Simulation summary

compound; space group; theory; formation energy [eV atom⁻¹]; observed
Na2CuFe3O8; C2/m, No. 12; DFT-r2SCAN; -1.4; -
CsSrCl3; Im-3, No. 204; DFT-r2SCAN; -2.6; -
BaCaVO4; P4/nmm, No. 129; r2SCAN+U; -3.0; -
Cs4PdSn4; P42/n, No. 86; DFT-PBE; -0.3; -
Zr13Co14Pb7Te6; R3, No. 146; DFT-r2SCAN; -0.4; -
CoO; P63/mmc; r2SCAN+U; -1.2; CoO (Fm-3m): formation enthalpy = -237.9 kJ/mol, or -1.233 eV/atom
Ti4NbS5; P-6m2, No. 187; DFT-r2SCAN; -1.5; -
Ca5Mn4O10; C2; r2SCAN+U; -2.7; -